{"formula": "Hf3Ca2O8", "sg": "P-1", "xc": "HSE", "magnetic moment per atom [μ_B/atom]": 0.00}
{"formula": "AlTcTi2(001)", "sg": "Pmma", "case": "slab: large", "xc": "RPBE", "RPBE-calculated chlorine adsorption energy ΔE_Cl* [eV]": -1.66, "*OH adsorption energy ΔE from RPBE [eV]": -1.38, "ΔE_Cl* − ΔE_OH* from RPBE [eV]": -0.28}
{"formula": "Hg2Pt3Se", "sg": "I4/mmm", "xc": "r²SCAN", "mean atomic volume [Å^3/atom]": 18.9}
{"formula": "V2Zn2Ag3CaO12(100)", "sg": "Pn-3", "xc": "r²SCAN", "surface energy [J/m²]": 0.79}
{"formula": "Zr5Pt2In4", "sg": "Pnnm", "case": "(100) surface", "xc": "r²SCAN", "surface energy [J/m²]": 1.59}
{"formula": "CsMn2NbWSi8O24", "sg": "P2", "xc": "r²SCAN", "mean atomic volume [Å^3/atom]": 14.1}
{"formula": "VTaN2", "sg": "P-6m2", "xc": "r²SCAN", "mean atomic volume [Å^3/atom]": 9.7}
{"formula": "PaHoO4", "sg": "I41/amd", "xc": "r²SCAN", "STH binding energy [eV]": 0.05, "hole polaron level above the VBM [eV]": 0.91}
{"formula": "Al2Pt2Co", "sg": "I4/mmm", "xc": "r²SCAN", "calculated bandgap [eV]": 0.00}
{"formula": "chalcopyrite zinc tin phosphide", "experimental value": "density = 4.527 g/cm³ (chalcopyrite, X-ray)", "xc": "r2SCAN+rVV10", "theoretical density [g/cm³]": 4.57, "decomposition energy (negative if stable) [meV per atom]": -31, "atomisation energy per atom [eV atom⁻¹]": 3.32}
{"formula": "Ta4PdS8(0001)", "sg": "P63/mmc", "case": "slab: large", "xc": "r²SCAN", "DFT-r2SCAN adsorption energy of atomic fluorine [eV]": 0.68}
{"formula": "copper germanate (CuGeO3)", "sg": "C2/m", "xc": "r2SCAN+U+rVV10", "formation energy from the elements [eV atom⁻¹]": -1.42}
{"formula": "YSn2O3Cl", "sg": "P4/nmm", "xc": "r2SCAN+rVV10", "calculated bandgap [eV]": 1.11}
{"formula": "andradite (Fe2Ca3Si3O12)", "experimental value": "density = 3.86 g/cm³ (garnet, 298 K, X-ray diffraction)", "xc": "r2SCAN+U+rVV10", "theoretical density [g/cm³]": 3.87, "decomposition energy (negative if stable) [meV per atom]": -32}
{"formula": "TaPa2AlN6(100)", "sg": "P21/c", "xc": "r²SCAN", "surface energy [J/m²]": 1.64}
{"formula": "Sr12Bi11Cu12CmS36", "sg": "Pm", "xc": "r²SCAN", "bulk modulus K [GPa]": 52}